Computed values

Calculations on a neutral Ag-on-Zr antisite in ScZrIrAg in F-43m (32-atom cell) with DFT (r2SCAN) yield a density of states within about 0.4 eV of the Fermi energy of 0.644 states/eV per atom.
With DFT-PBEsol, we obtain for tetragonal Rb2AgBiCl6(100) in I4/m (thickness t = 14.6 Å) an E_vac − E_CBM of 3.9 eV.
Calculations on rhombohedral HgZnS2(11-20) in R3m (thickness t = 4.0 Å) with hybrid DFT (HSE06) yield an E_vac − E_CBM of 3.6 eV.
Calculations on monoclinic W9Sn2Pt16 in C2/m (middle dopant pair) with PET-OMAD-S (machine-learned potential) yield a defect pairing energy (negative when pairing is favourable) of -0.027 eV.
With DFT-PBEsol, we obtain for rhombohedral Y5P4Sb in R-3m a density of states within about 0.4 eV of the Fermi energy of 0.183 states/eV per atom.
With DFT (r2SCAN), we obtain for TiSiO4 in F-43m a lattice parameter a of 7.893 Å.
With DFT-PBEsol, we obtain for monoclinic BaAgCrTe3 in P21/m a net magnetic moment μ of 0.5 μB/atom.
Calculations on Pb_In (site 2 of 2) in monoclinic In2Al5As5Sb2 in Cm (1 of 6 replaced) with DFT (r2SCAN) (remark: doubtful) yield a total spin magnetic moment of the cell of 0.333 μB and a largest on-site spin moment of 0.050 μB.
Calculations on tetragonal Pd2CuAl in I4/mmm with DFT (r2SCAN) yield a V/N of 14 Å3/atom.
Calculations on tetragonal Pt5NiCu4(110) in P4/mmm (thickness t = 3.8 Å) with MACE-MPA-0 (machine-learned potential) yield an E_surf of 1.8 J m-2.
With DFT (r2SCAN), we obtain for the (11-20) surface of WMo2AlN4 in P3m1 (4.4 Å film) an E_surf of 1.5 J m-2.
Calculations on triclinic CsHS2O7 in P-1 with hybrid DFT (HSE06) yield a V/N of 17 Å3/atom.
Calculations on P substituting for S in KHS in Cmcm (1 in 8) with HSE12s yield a theoretical width of the largest electronic gap close to EF of 1.644 eV, a theoretical HOMO-LUMO gap of 1.549 eV, a total spin magnetic moment of the cell of 1 μB and a largest on-site spin moment of 0.359 μB.
With DFT (LDA), we obtain for Cu3In2 in P-3m1 a theoretical band gap of 0.0 eV.
Calculations on orthorhombic Ca2CdBi2 in Cmc21 with hybrid DFT (HSE06) yield a theoretical minimum direct band gap of 0.398 eV.
Calculations on orthorhombic NaLiCuAs in Ama2 with SOGGA yield a bulk modulus B of 39 GPa.
Calculations on Cd_Sc in orthorhombic BaSc2Te4 in Cmcm (1 of 8 replaced) with vdW-DF3-opt2 (remark: doubtful: it includes the strain energy of another functional's geometry) yield a ΔE_sub of 3.0 eV.
Calculations on rhombohedral CsPbAs(010) in R3m (thickness t = 19.6 Å) with DFT-PBEsol yield a theoretical band gap of 0.4 eV.
Calculations on neutral V_Sn (next to 3 C and 1 Si) in rhombohedral Sn2Si7C in R3m (supercell of 40 atoms) with DFT-PBEsol yield a density of states within about 0.4 eV of the Fermi energy of 0.179 states/eV per atom.
With SOGGA, we obtain for Ta_Cr (14-fold site) in cubic Cr in Pm-3n (1 of 32 replaced) a density of states within about 0.4 eV of the Fermi energy of 0.828 states/eV per atom.
With MGGAC, we obtain for O_F in rutile MgF2 in P42/mnm (O doping level: 12.5%) a total spin magnetic moment of the cell of 0.999 μB and a largest on-site spin moment of 0.757 μB.
Calculations on monoclinic Mn3Pd7 in C2/m with DFT-PBEsol (remark: not the ground state) yield an aggregate compressional wave velocity VP of 4.908 km/s, a polycrystalline transverse sound velocity of 2.419 km/s and an elastic Debye temperature θD of 332.8 K.
With DFT (LDA), we obtain for a neutral Si vacancy (site 2 of 4) in SnSi4C in Imm2 (30-atom cell) a density of states within about 0.4 eV of the Fermi energy of 0.091 states/eV per atom.
Calculations on tetragonal Fr2SnI4 in I4/mmm with HSE12s yield an electron effective mass m* of 0.18 m_e.